TaCu5Nd2Ba4O14 in P4/mbm, No. 127
functional: r²SCAN
αV/3 at 300 K (r2SCAN, full QHA): 13.7 ×10⁻⁶ K⁻¹
degree of cancellation of the positive thermal expansivity contribution by negative-γ phonon modes at T = 300 K (r2SCAN meta-GGA): 0.00 %

Mo2WSc in P4/nmm, No. 129
functional: r²SCAN
αV/3 at 300 K (r2SCAN, full QHA): 5.8 ×10⁻⁶ K⁻¹
degree of cancellation of the positive thermal expansivity contribution by negative-γ phonon modes at T = 300 K (r2SCAN meta-GGA): 0.00 %
lowest linear thermal expansion coefficient in any direction at 300 K (r2SCAN): 5.2 ×10⁻⁶ K⁻¹
largest principal value of the r²SCAN thermal expansion tensor at 300 K: 6.6 ×10⁻⁶ K⁻¹

Hf11Au6N6 in Pmmn
functional: r²SCAN
αV/3 at 300 K (r2SCAN, full QHA): 8.7 ×10⁻⁶ K⁻¹
degree of cancellation of the positive thermal expansivity contribution by negative-γ phonon modes at T = 300 K (r2SCAN meta-GGA): 0.00 %

AlCoBeO4 in P4122, No. 91
functional: r²SCAN
αV/3 at 300 K (r2SCAN, full QHA): 5.6 ×10⁻⁶ K⁻¹
degree of cancellation of the positive thermal expansivity contribution by negative-γ phonon modes at T = 300 K (r2SCAN meta-GGA): 0.00 %

TaNdO4 in I222, No. 23
functional: r²SCAN
αV/3 at 300 K (r2SCAN, full QHA): 10.0 ×10⁻⁶ K⁻¹
degree of cancellation of the positive thermal expansivity contribution by negative-γ phonon modes at T = 300 K (r2SCAN meta-GGA): 0.00 %
measured: TaNdO4 (fergusonite, C2/c): linear thermal expansion coefficient 9.87 10⁻⁶/K (dilatometry)

NiCo2Nb2TiSi3 in Pnma, No. 62
functional: r²SCAN
αV/3 at 300 K (r2SCAN, full QHA): 7.4 ×10⁻⁶ K⁻¹
degree of cancellation of the positive thermal expansivity contribution by negative-γ phonon modes at T = 300 K (r2SCAN meta-GGA): 0.00 %

TaAlSrBaO6 in F-43m, No. 216
functional: r²SCAN
αV/3 at 300 K (r2SCAN, full QHA): 8.5 ×10⁻⁶ K⁻¹
degree of cancellation of the positive thermal expansivity contribution by negative-γ phonon modes at T = 300 K (r2SCAN meta-GGA): 0.00 %

SiB6CP6 in R3m, No. 160
functional: r2SCAN+rVV10
αV/3 at 300 K (r2SCAN, full QHA): 3.1 ×10⁻⁶ K⁻¹
degree of cancellation of the positive thermal expansivity contribution by negative-γ phonon modes at T = 300 K (r2SCAN meta-GGA): 0.00 %

Zr3MgCeN6 in P21/m, No. 11
functional: r²SCAN
αV/3 at 300 K (r2SCAN, full QHA): 9.2 ×10⁻⁶ K⁻¹
degree of cancellation of the positive thermal expansivity contribution by negative-γ phonon modes at T = 300 K (r2SCAN meta-GGA): 0.00 %

Hf6C2N5 in C2/m, No. 12
functional: r²SCAN
αV/3 at 300 K (r2SCAN, full QHA): 6.5 ×10⁻⁶ K⁻¹
degree of cancellation of the positive thermal expansivity contribution by negative-γ phonon modes at T = 300 K (r2SCAN meta-GGA): 0.00 %

AlRuLu2 in P4/mmm, No. 123
functional: r²SCAN
αV/3 at 300 K (r2SCAN, full QHA): 9.6 ×10⁻⁶ K⁻¹
degree of cancellation of the positive thermal expansivity contribution by negative-γ phonon modes at T = 300 K (r2SCAN meta-GGA): 0.00 %
lowest linear thermal expansion coefficient in any direction at 300 K (r2SCAN): 6.7 ×10⁻⁶ K⁻¹
largest principal value of the r²SCAN thermal expansion tensor at 300 K: 14.3 ×10⁻⁶ K⁻¹

CaSc2O4 in Fd-3m
functional: r²SCAN
αV/3 at 300 K (r2SCAN, full QHA): 7.4 ×10⁻⁶ K⁻¹
degree of cancellation of the positive thermal expansivity contribution by negative-γ phonon modes at T = 300 K (r2SCAN meta-GGA): 4 %